Simulation summary

With r²SCAN, we obtain for a copper substitutional on silicon in beta-Sr2SiO4 (sublattice concentration 1/4) a net spin magnetisation per cell of 3 Bohr magnetons and a largest local spin magnetic moment μ_spin of 1.048 Bohr magnetons.
Calculations on Al substituting for Ge in La4GeTe3 in Cmmm (1 in 4) with r²SCAN+SOC yield a near-Fermi-level density of states (DOS, window half-width ≈ 0.4 eV) of 0.460 states/eV per atom.
With HSE06, we obtain for a (001)-oriented surface of perovskite TiMnO3 (film 10.2 angstroms in thickness) (remark: not the ground state) a magnetization M of 1.00 μB per atom.
With HSE06, we obtain for the (100) surface of Cu2FeSnS4 in I-42m (10.8 Å film) (remark: not the ground state) a largest local spin magnetic moment μ_spin of 3.573 Bohr magnetons.
With HSE06, we obtain for ordered Cs0.5Rb1.5PdSe2 in Cm a G_Hill of 12.93 GPa, a Young's modulus (Voigt–Reuss–Hill average) of 33.60 GPa, a ΔE_mix vs. Immm Rb2PdSe2 and Immm Cs2PdSe2 of 4.056 meV atom⁻¹, an isotropic Poisson ratio (VRH) of 0.299, a vL (polycrystal) of 3.011 km/s and a polycrystalline shear wave velocity of 1.613 km/s.
With HSE06, we obtain for the (11-20) surface of MgY2GeO6 in R-3 (8.1 Å film) a theoretical bandgap energy of 4.97 eV.
With r²SCAN, we obtain for Mg3Hf2 intermetallic in R-3m a theoretical bandgap energy of 0.00 eV.
With r²SCAN+D3(BJ), we obtain for a freestanding sheet of ordered Hf0.5Zr0.5S0.5Se1.5 in Cm (N = 2 layers) an average nearest-neighbor distance of 2.608 Å, a thickness t measured between outermost atomic centres of 9.332 Å and an average interlayer distance d of 6.154 Å.
With HSE06, we obtain for ordered Mg0.25Cd0.5Zn0.25Te in Cm an electron band mass of 0.13 m₀.
With PBE0, we obtain for ordered Mg2Si0.75Ge0.25O4 in Pm a theoretical bandgap energy of 7.00 eV.
Calculations on a chromium substitutional on zinc in LiNbO3-type TiZnO3 in R3c (sublattice concentration 1/8) with r²SCAN yield a largest local spin magnetic moment μ_spin of 2.629 Bohr magnetons.
With PBEsol, we obtain for a (001)-oriented surface of Sr3Ca4 intermetallic in I4/mmm (film 15.1 angstroms in thickness) a near-Fermi-level density of states (DOS, window half-width ≈ 0.2 eV) of 1.598 states/eV per atom.
With PBEsol, we obtain for a lead substitutional on aluminum (site 6 of 6) in Al6PAsSb4 in P1 (sublattice concentration 1/24) (remark: doubtful) a ΔE_sub of 1.48 eV.
Calculations on Ta4Ir intermetallic in I4/m with PET-MAD-S 1.6 (machine-learned potential) yield a compression modulus of 168 GPa.
With PBEsol, we obtain for a (100)-oriented surface of FeRhPd intermetallic in P4/nmm (film 4.0 angstroms in thickness) a theoretical bandgap energy of 0.00 eV.
With HSE06+D3(BJ), we obtain for a freestanding sheet of lead manganese bromide PbMn2Br6 in C2/m (1L) a magnetization M of 1.11 μB per atom.